Simulation summary

We ran r²SCAN+rVV10 on the reaction H2O(g) → OH* + H* (dissociative adsorption; OH goes to the In atom and H to the Sb atom) at two bonded surface atoms (bare In and bare Sb) on unpassivated clean InSb(110) surface (slab model with a 1.80 nm² lateral cell) and found that its O-In distance at the transition state (a bond that the reaction forms) is 2.09 Å, its H-Sb distance at the transition state (a bond that the reaction forms) is 1.85 Å, its O-H distance at the transition state (a bond that the reaction breaks) is 1.56 Å and its lower bound on the transition state's imaginary frequency is 617 cm-1.